Simulation summary

Within PBEsol Born charges, the cell's unreacted Ge-H bonds (8, held in place) around the step Si2H6(g) → Si2H5* + H* (at two bonded surface atoms (bare Ge and bare Ge)) on otherwise H-covered Ge(110) (1.4 nm² cell) (remark: not checked against measurements; rough, from few k-points) is found to have a ΣI_IR of their stretches (before the step, E ∥ surface normal) of 118 km/mol.
Within PBEsol Born charges, the cell's unreacted Ge-H bonds (1, held in place) around the step SiH2Cl* → SiH* + HCl(g) (at two bonded surface atoms (Ge-SiH2Cl and Ge-H)) on otherwise hydrogen-terminated Si(110) surface (supercell cross-section 1.3 nm²) (remark: not checked against measurements; the product may have lower forms; rough, from few k-points) is found to have a total stretching-mode intensity IIR after the reaction step (surface-normal field) of 10 km/mol.